Computed values

Q: What does AM05 give for monoclinic Zr4RuSi4 in C2/m, #12 (+1.2% shear strain between [010] and [001])?
A: The density of states within about 0.2 eV of the Fermi level is 0.478 states/eV per atom.

Q: What does HSEsol give for TaCoPd6 in P-6m2 (on the lattice of TaNbPd6)?
A: The magnetic moment is 0.3 μB/atom.

Task: estimate the LDA result for a sheet of NbSnTe4.
Answer: density of states within about 0.2 eV of the Fermi level 0.663 states/eV per atom

Task: estimate the r2SCAN+rVV10 result for cubic Co2CuSn in Fm-3m, #225.
Answer: formation energy 0.2 eV/atom